First-principles data

CaHfO3 (perovskite), P21/c film in (111) orientation, strained -2% along both in-plane directions by DD-PBE0 on r2SCAN+rVV10 geometries (remark: not checked against measurements) -> computed bandgap 6.6 eV
polar orthorhombic (Pca21) HfO2 with Ba on 3.12% of the cation sites and compensating vacancies on 1.56% of the O sites, (111) film at +1% biaxial strain, one quasi-random Hf31BaO63 cell by HSE06 on r2SCAN+rVV10 geometries (remark: not checked against measurements) -> computed bandgap (counting any defect levels) 5.6 eV
Zn/Sn co-substituted wurtzite GaN with cation-site fractions of 8.33% Zn and 8.33% Sn, zero pressure, one Ga40Zn4Sn4N48 SQS by HSE06 hybrid DFT (remark: this method missed its lab check) -> computed bandgap (counting any defect levels) 2.3 eV
SrTiO3 (perovskite), commensurately strained (001) thin film on SrRuO3, film space group Cc by DFT (PBEsol) (remark: not checked against measurements; its symmetry isn't settled) -> computed bandgap 2.1 eV
Sr-substituted polar orthorhombic Hf0.5Zr0.5O2 with Sr on 3.12% of cation sites and 1.56% of the O sites vacant to compensate it, film orientation (111), +2% biaxial strain, Zr16Hf15SrO63 simulation cell, one quasi-random structure by r2SCAN+rVV10 (remark: not checked against measurements) -> computed bandgap (counting any defect levels) 4.0 eV
ZrO2:(Lu,Ta) in the polar Pca2₁ phase, on 6.25% and 6.25% of cation sites respectively, zero pressure, one Zr28Lu2Ta2O64 SQS by HSE06 on r2SCAN+rVV10 geometries (remark: not checked against measurements) -> computed bandgap (counting any defect levels) 5.3 eV
layered hexagonal (held flat) ZnO with Ca on 4.17% of the cation sites, stress-free, one quasi-random Zn46Ca2O48 cell by r2SCAN meta-GGA (remark: the same calculation in HSE06 missed its lab check) -> computed bandgap (counting any defect levels) 1.5 eV
Ca/Hf co-substituted wurtzite GaN with cation-site fractions of 8.33% Ca and 8.33% Hf, film orientation (0001), 0% biaxial strain, Ga40Ca4Hf4N48 simulation cell, one quasi-random structure by HSE06 on r2SCAN+rVV10 geometries (remark: this method missed its lab check) -> computed bandgap (counting any defect levels) 2.9 eV
Lu-substituted polar orthorhombic Hf0.5Zr0.5O2 with Lu on 12.5% of cation sites and 3.12% of the O sites vacant to compensate it, zero pressure, one Hf14Zr14Lu4O62 SQS by HSE06 hybrid DFT (remark: not checked against measurements) -> computed bandgap (counting any defect levels) 5.4 eV
P21/c ZrO2 with 6.25% of the cations replaced by Lu, charge-balanced by O vacancies at 1.56% site concentration, zero pressure, one Zr30Lu2O63 SQS by HSE06 hybrid DFT (remark: not checked against measurements) -> computed bandgap (counting any defect levels) 5.1 eV
oxygen-deficient La-doped rutile TiO2 (2 Ti-site La and 1 O vacancy in 8 f.u.), lowest-energy configuration found, (110) film under 0% biaxial strain, space group P1 by DD-PBE0 on r2SCAN+rVV10 geometries (remark: not checked against measurements; the rutile cell is partly reconstructed; for one orientation of the dopants) -> computed bandgap 4.5 eV
Ni-substituted polar orthorhombic HfO2 with Ni on 9.38% of cation sites and 4.69% of the O sites vacant to compensate it, zero pressure, one Hf29Ni3O61 SQS by HSE06 hybrid DFT (remark: not checked against measurements) -> computed bandgap (counting any defect levels) 4.1 eV
La,F-codoped monoclinic HfO2 (P21/c) with La on 12.5% of cation sites and F on 6.25% of anion sites, zero pressure, one Hf28La4O60F4 SQS by r2SCAN+rVV10 (remark: not checked against measurements) -> computed bandgap (counting any defect levels) 4.8 eV
Lu-doped wurtzite AlN with Lu on 16.7% of cation sites, film orientation (0001), +2% biaxial strain, Al40Lu8N48 simulation cell, one quasi-random structure by r2SCAN+rVV10 (remark: the same calculation in HSE06 missed its lab check) -> computed bandgap (counting any defect levels) 3.8 eV
zinc blende Al0.67Sc0.33N with In on 4.17% of the cation sites, stress-free, one quasi-random Al30Sc16In2N48 cell by r2SCAN meta-GGA (remark: the same calculation in HSE06 missed its lab check) -> computed bandgap (counting any defect levels) 3.3 eV
Ge-alloyed polar Pca2₁ ZrO2 with Ge on 6.25% of cation sites, zero stress, single Zr30Ge2O64 SQS, homogeneous polarization switching via Pbcm, O ions crossing the cation planes by HSE06 on r2SCAN+rVV10 geometries -> computed bandgap (at the transition state) 5.2 eV
o-ZrO2 (Pca2₁, polar), (001) film, in-plane biaxial strain +3%, best (lowest) unconstrained path found for reversing P in 32 f.u. by HSE06 on r2SCAN+rVV10 geometries -> computed bandgap (at the transition state) 5.6 eV
B-doped wurtzite Al0.75Sc0.25N with B on 4.17% of cation sites, zero pressure, one Al34Sc12B2N48 SQS by DFT-LDA (remark: the same calculation in HSE06 missed its lab check) -> computed bandgap (counting any defect levels) 3.2 eV
wurtzite GaN with Zn on 8.33% of the cation sites and Hf on 8.33% of the cation sites, stress-free, one quasi-random Ga40Zn4Hf4N48 cell, uniform polarization reversal through the layered hexagonal structure by HSE06 on r2SCAN+rVV10 geometries -> computed bandgap (at the transition state) 2.5 eV
La/Ta co-doped tetragonal HfO2 (P42/nmc) with 12.5% La and 12.5% Ta on the cation sites, zero pressure, one Hf24La4Ta4O64 SQS by HSE06 on r2SCAN+rVV10 geometries (remark: not checked against measurements; the tetragonal cell is distorted, and is tetragonal only on average) -> computed bandgap (counting any defect levels) 5.3 eV
Ca/Ti co-substituted wurtzite GaN with cation-site fractions of 12.5% Ca and 12.5% Ti, zero pressure, one Ga36Ca6Ti6N48 SQS by HSE06 on r2SCAN+rVV10 geometries (remark: this method missed its lab check) -> computed bandgap (counting any defect levels) 2.5 eV
Zn+Ti co-substituted rocksalt AlN (cation-site fractions: 16.7% Zn, 16.7% Ti), zero pressure, one Al32Zn8Ti8N48 SQS by r2SCAN+rVV10 (remark: the same calculation in HSE06 missed its lab check) -> computed bandgap (counting any defect levels) 1.0 eV
Y-doped rocksalt GaN with 41.7% of the cation sites substituted, zero pressure, one Ga28Y20N48 SQS by DFT-LDA (remark: the same calculation in HSE06 missed its lab check) -> computed bandgap (counting any defect levels) 1.6 eV
zinc blende Ga0.75Sc0.25N doped with 50% Al on the cation sites, zero pressure, one Al24Sc12Ga12N48 SQS by r2SCAN+rVV10 (remark: the same calculation in HSE06 missed its lab check) -> computed bandgap (counting any defect levels) 3.4 eV